[r2SCAN] Al5GaP4As2 in Cm (remark: doubtful): effective mass of electrons = 0.42 m_e
[HSE06+D3(BJ)] C20H17ClN2O4 in P1, at 3 GPa (remark: doubtful): effective mass of electrons = 4.98 m_e
[PBEsol] SiSn in I-4: transverse wave speed cT in a polycrystalline solid = 2.885 km s⁻¹, θD^el = 319.6 K
[PBEsol] Re3Si in Fm-3m: c44 = 55.43 GPa, νH = 0.428, longitudinal wave speed cL in a polycrystal = 4.790 km s⁻¹, transverse wave speed cT in a polycrystalline solid = 1.703 km s⁻¹, θD^el = 239.3 K
[LDA] NbCdF6 in Fm-3m, on the lattice of PbNbF6: c11 = -4.98 GPa, c12 = -53.99 GPa, c44 = -2.66 GPa
[HSE06] PbSrBaF6 in Imm2, -1% uniaxial strain along [100]: longest center-to-vertex distance in the Sr coordination polyhedron = 2.552 Å, average transverse strain = 0.320 %
[r2SCAN] Hf4TeS in Pmma: density of electronic states g(E) within roughly 0.4 eV on either side of the Fermi level = 0.440 states/eV per atom, total energy with respect to the P-6m2 configuration with 0% unlike-atom pairs = 46.43 meV per atom
[v2-sregTM] TaZrSr2O6 in Fm-3m, on the lattice of Ba2ZrTaO6: density of electronic states g(E) within roughly 0.2 eV on either side of the Fermi level = 0.211 states/eV per atom
[r2SCAN+rVV10] Zn6Au2CuTa3 in Cmmm: V/N = 15.0 Å3/atom
[rev-vdW-DF2] As2S5 in C2/m (remark: doubtful: the reference from which the result counts may be unsound): enthalpy of formation = -0.08 eV atom⁻¹; vs experimental value: As2S5 (amorphous): formation enthalpy = -34.76 kcal/mol (298 K)
[PBEsol] Co4Rh5Zn in P4/mmm: enthalpy of formation = 0.02 eV atom⁻¹
[PBEsol] VNbLu2O8 in C2, at 4.5 GPa: V/N = 11.2 Å3/atom
[vdW-DF-C09] GaAg2Ba in R-3m: enthalpy of formation = -0.26 eV atom⁻¹
[HSE06+D3] C2H6Zn in P2_1/c, at 6 GPa: V/N = 7.3 Å3/atom
[MACE-MPA-0 (machine-learned potential)] Cd6SSe4Te in P3m1: bulk elastic modulus = 39 GPa
[SevenNet-0 (machine-learned potential)] Al3CuNiPdY3 in P-6 (remark: without LO-TO splitting): highest optical phonon frequency at Γ = 286 cm-1